Calculated properties

We ran PET-OMat-S (machine-learned potential) on 6H-carborundum (started as P63mc (form 2)) and found that its energy relative to the P63mc (form 1) phase is -1.70 meV/atom. We ran WC on 15R-ZnS [R3m] (remark: doubtful: it includes the strain energy of another functional's geometry) and found that its energy relative to the P63mc (form 1) phase is -0.13 meV/atom.